First-principles data

- elemental silicon-I, B-Cr pair (B_Si–Crᵢ), charge 0, spin 5/2, about C3v symmetry, nucleus: Si with 4 Si at 2.34 to 2.36 Å, 4.81 Å from the atom with the most spin, mean of 3 alike: DD-PBE0 on HSE06 geometries (remark: the isotropic part lacks core polarization) isotropic ²⁹Si hyperfine coupling a -4.81 MHz, axial ²⁹Si hyperfine coupling b (A∥ = a + 2b) -0.42 MHz